cubic Fr<sub>2</sub>ErAgBr<sub>6</sub> [Fm-3m, #225] | HSE06 (remark: 4f levels left out) | calculated energy gap: 4.46 eV
monoclinic Tl<sub>2</sub>MgNpS<sub>4</sub> [P2/m, #10] | r2SCAN+rVV10 | E(VB) − E(VB−1) in the spin channel of the valence-band maximum: 0.14 eV
cubic Ra<sub>2</sub>PaAmO<sub>6</sub> [Fm-3m, #225] | r²SCAN | mean atomic volume: 18.2 Å^3/atom
thallium bismuth uranium telluride (Tl₃Bi₃UTe₈) [R-3m] | r2SCAN+rVV10 | mean Bader charge on thallium atoms: 0.46 e | mean Bader charge on bismuth atoms: 0.84 e | mean Bader charge on uranium atoms: 1.79 e | mean Bader charge on tellurium atoms: -0.71 e
triclinic C<sub>22</sub>H<sub>27</sub>CoO<sub>6</sub>Ti [P1, #1] | r2SCAN+rVV10 | elastic stiffness constant C<sub>11</sub>: 22.5 GPa | elastic stiffness constant C<sub>12</sub>: 5.6 GPa | elastic stiffness constant C<sub>13</sub>: 5.5 GPa | elastic stiffness constant C<sub>22</sub>: 23.0 GPa | elastic stiffness constant C<sub>23</sub>: 8.8 GPa | elastic stiffness constant C<sub>33</sub>: 19.4 GPa
BaAcTcN4 [P21/m] | r²SCAN | main component V<sub>zz</sub> of the EFG tensor at Tc: -4.90 ×10²¹ V/m² | quadrupole asymmetry parameter for technetium: 0.10 | modulus of the technetium nuclear quadrupole coupling e²Qq/h: 15.3 MHz | frequency of the uppermost Tc NQR line: 2.54 MHz
HfAu4In [C2/m] | r²SCAN | g(E<sub>F</sub>): 0.18 per eV per atom
orthorhombic Y<sub>2</sub>BiFeO<sub>7</sub> [Imma, #74] | r2SCAN+U | electron effective mass along [100]: 0.45 m₀ | electron effective mass m<sub>e</sub>* along the c direction: 0.62 m₀ | effective mass of electrons along the crystallographic b axis: 0.69 m₀